First-principles data

## n = 3 Ruddlesden–Popper Sr4Ti3O10, substitutional vanadium on the Ti site
the study of a defect (r2SCAN, against HSE06's band edges) results
energy of formation of the defect with the Fermi energy at the gap centre, in the growth limit that favours it: -0.59 eV